DFT results

Task: estimate the DFT-r2SCAN result for Co5SiB2 (space group I4/mcm, No. 140).
Answer: mean Bader basin volume V_Bader of Co 9.8 Å³, mean Bader basin volume V_Bader of Si 10.8 Å³ and mean Bader basin volume V_Bader of B 7.0 Å³

Q: What does DFT-r2SCAN give for TaW2Mo8 (space group C2/m, No. 12)?
A: The mean Bader basin volume V_Bader of Ta is 14.7 Å³, the mean Bader basin volume V_Bader of W is 16.9 Å³ and the mean Bader basin volume V_Bader of Mo is 15.7 Å³.

Q: What does r2SCAN+rVV10 give for Cs3KTh2S6 (space group C2/m, No. 12)?
A: The mean Bader basin volume V_Bader of Cs is 38.1 Å³, the mean Bader basin volume V_Bader of K is 21.0 Å³, the mean Bader basin volume V_Bader of Th is 21.7 Å³ and the mean Bader basin volume V_Bader of S is 35.2 Å³.

Task: estimate the DFT-r2SCAN result for TaFeCoNi (space group Pmmm, No. 47).
Answer: mean Bader basin volume V_Bader of Ta 12.7 Å³, mean Bader basin volume V_Bader of Fe 11.5 Å³, mean Bader basin volume V_Bader of Co 12.2 Å³ and mean Bader basin volume V_Bader of Ni 12.2 Å³

Task: estimate the DFT-r2SCAN result for ScRuRhAl (space group F-43m, No. 216).
Answer: mean Bader basin volume V_Bader of Sc 9.2 Å³, mean Bader basin volume V_Bader of Ru 21.6 Å³, mean Bader basin volume V_Bader of Rh 21.2 Å³ and mean Bader basin volume V_Bader of Al 7.0 Å³

Task: estimate the DFT-r2SCAN result for Rh6Sn4B (space group P63/mmc, No. 194).
Answer: mean Bader basin volume V_Bader of Rh 17.2 Å³, mean Bader basin volume V_Bader of Sn 19.7 Å³ and mean Bader basin volume V_Bader of B 5.9 Å³

Q: What does DFT-r2SCAN give for ThNbN3 (space group Cmcm, No. 63)?
A: The mean Bader basin volume V_Bader of Th is 18.0 Å³, the mean Bader basin volume V_Bader of Nb is 12.1 Å³ and the mean Bader basin volume V_Bader of N is 14.9 Å³.

Task: estimate the DFT-r2SCAN result for Mg8Mn (space group I4/mmm).
Answer: mean Bader basin volume V_Bader of Mg 17.1 Å³ and mean Bader basin volume V_Bader of Mn 58.2 Å³

Q: What does r2SCAN+rVV10 give for CoAuSb6 (space group C2/m, No. 12)?
A: The mean Bader basin volume V_Bader of Co is 13.9 Å³, the mean Bader basin volume V_Bader of Au is 24.3 Å³ and the mean Bader basin volume V_Bader of Sb is 27.7 Å³.

Q: What does DFT-r2SCAN give for Ca4NiGa3 (space group Pmm2, No. 25)?
A: The mean Bader basin volume V_Bader of Ca is 16.2 Å³, the mean Bader basin volume V_Bader of Ni is 31.2 Å³ and the mean Bader basin volume V_Bader of Ga is 35.0 Å³.

Q: What does r2SCAN+rVV10 give for NaBaLaBr6 (space group P-31c, No. 163)?
A: The mean Bader basin volume V_Bader of Na is 9.4 Å³, the mean Bader basin volume V_Bader of Ba is 29.0 Å³, the mean Bader basin volume V_Bader of La is 21.7 Å³ and the mean Bader basin volume V_Bader of Br is 44.5 Å³.

Task: estimate the DFT-r2SCAN result for SrPdAl4 (space group Cmcm).
Answer: mean Bader basin volume V_Bader of Sr 18.0 Å³, mean Bader basin volume V_Bader of Pd 32.8 Å³ and mean Bader basin volume V_Bader of Al 17.0 Å³

Q: What does DFT-r2SCAN give for Ba2Pt3AuSi4 (space group P-4m2)?
A: The mean Bader basin volume V_Bader of Ba is 22.7 Å³, the mean Bader basin volume V_Bader of Pt is 24.4 Å³, the mean Bader basin volume V_Bader of Au is 22.4 Å³ and the mean Bader basin volume V_Bader of Si is 14.7 Å³.

Task: estimate the DFT-r2SCAN result for Y2NbRu2 (space group Immm, No. 71).
Answer: mean Bader basin volume V_Bader of Y 16.2 Å³, mean Bader basin volume V_Bader of Nb 20.8 Å³ and mean Bader basin volume V_Bader of Ru 26.1 Å³

Task: estimate the DFT-r2SCAN result for Ba4Pt (space group Pm-3m).
Answer: mean Bader basin volume V_Bader of Ba 53.0 Å³ and mean Bader basin volume V_Bader of Pt 47.2 Å³

Q: What does DFT-r2SCAN give for Pd5AlSe (space group P4/mmm, No. 123)?
A: The mean Bader basin volume V_Bader of Pd is 17.2 Å³, the mean Bader basin volume V_Bader of Al is 7.1 Å³ and the mean Bader basin volume V_Bader of Se is 17.2 Å³.

Q: What does DFT-r2SCAN give for Sc2Pt5Au (space group Pbam, No. 55)?
A: The mean Bader basin volume V_Bader of Sc is 9.3 Å³, the mean Bader basin volume V_Bader of Pt is 18.3 Å³ and the mean Bader basin volume V_Bader of Au is 18.2 Å³.

Task: estimate the DFT-r2SCAN result for Sc2PtIn (space group P4/mmm).
Answer: mean Bader basin volume V_Bader of Sc 11.6 Å³, mean Bader basin volume V_Bader of Pt 27.4 Å³ and mean Bader basin volume V_Bader of In 30.1 Å³

Task: estimate the r2SCAN+rVV10 result for Cs6BrCl5 (space group C2/m, No. 12).
Answer: mean Bader basin volume V_Bader of Cs 40.1 Å³, mean Bader basin volume V_Bader of Br 47.0 Å³ and mean Bader basin volume V_Bader of Cl 39.9 Å³

Task: estimate the DFT-r2SCAN result for MgNi5P3 (space group Cmcm, No. 63).
Answer: mean Bader basin volume V_Bader of Mg 6.6 Å³, mean Bader basin volume V_Bader of Ni 11.4 Å³ and mean Bader basin volume V_Bader of P 16.8 Å³

Q: What does DFT-r2SCAN give for SrAu2Ge2 (space group I4/mmm, No. 139)?
A: The mean Bader basin volume V_Bader of Sr is 18.8 Å³, the mean Bader basin volume V_Bader of Au is 24.3 Å³ and the mean Bader basin volume V_Bader of Ge is 19.9 Å³.

Q: What does DFT-r2SCAN give for Ca3CuGa2 (space group Pnma)?
A: The mean Bader basin volume V_Bader of Ca is 16.3 Å³, the mean Bader basin volume V_Bader of Cu is 24.5 Å³ and the mean Bader basin volume V_Bader of Ga is 39.2 Å³.

Task: estimate the DFT-r2SCAN result for Sc2Ni4ZnGa3 (space group P-4m2).
Answer: mean Bader basin volume V_Bader of Sc 11.4 Å³, mean Bader basin volume V_Bader of Ni 15.5 Å³, mean Bader basin volume V_Bader of Zn 13.9 Å³ and mean Bader basin volume V_Bader of Ga 16.0 Å³

Q: What does DFT-r2SCAN give for TaRuZn (space group Cmcm, No. 63)?
A: The mean Bader basin volume V_Bader of Ta is 14.5 Å³, the mean Bader basin volume V_Bader of Ru is 19.4 Å³ and the mean Bader basin volume V_Bader of Zn is 12.5 Å³.

Task: estimate the r2SCAN+rVV10 result for TlY2CuTe4 (space group Cmcm).
Answer: mean Bader basin volume V_Bader of Tl 30.0 Å³, mean Bader basin volume V_Bader of Y 16.4 Å³, mean Bader basin volume V_Bader of Cu 16.0 Å³ and mean Bader basin volume V_Bader of Te 41.3 Å³

Q: What does r2SCAN+rVV10 give for RbC2N2I3 (space group Pmmn)?
A: The mean Bader basin volume V_Bader of Rb is 29.0 Å³, the mean Bader basin volume V_Bader of C is 12.4 Å³, the mean Bader basin volume V_Bader of N is 22.9 Å³ and the mean Bader basin volume V_Bader of I is 43.9 Å³.

Q: What does DFT-r2SCAN give for Cu9(PO4)8 (space group P-1, No. 2)?
A: The mean Bader basin volume V_Bader of Cu is 9.8 Å³, the mean Bader basin volume V_Bader of P is 2.8 Å³ and the mean Bader basin volume V_Bader of O is 14.6 Å³.

Task: estimate the DFT-r2SCAN result for Zr6PdBi2 (space group P-62m).
Answer: mean Bader basin volume V_Bader of Zr 18.9 Å³, mean Bader basin volume V_Bader of Pd 26.5 Å³ and mean Bader basin volume V_Bader of Bi 32.3 Å³

Q: What does DFT-r2SCAN give for π-ErBO3?
A: The mean Bader basin volume V_Bader of Er is 12.3 Å³, the mean Bader basin volume V_Bader of B is 1.2 Å³ and the mean Bader basin volume V_Bader of O is 13.2 Å³.

Q: What does DFT-r2SCAN give for SmGa (space group Cmcm, No. 63)?
A: The mean Bader basin volume V_Bader of Sm is 22.3 Å³ and the mean Bader basin volume V_Bader of Ga is 28.4 Å³.

Task: estimate the r2SCAN+rVV10 result for Cs4InBr6 (space group P4/mnc, No. 128).
Answer: mean Bader basin volume V_Bader of Cs 38.2 Å³, mean Bader basin volume V_Bader of In 21.6 Å³ and mean Bader basin volume V_Bader of Br 42.9 Å³

Task: estimate the r2SCAN+rVV10 result for C8H20Br4N2Pb (space group P21/c, No. 14).
Answer: mean Bader basin volume V_Bader of N 12.9 Å³, mean Bader basin volume V_Bader of H 5.9 Å³, mean Bader basin volume V_Bader of Pb 24.9 Å³, mean Bader basin volume V_Bader of C 9.0 Å³ and mean Bader basin volume V_Bader of Br 41.4 Å³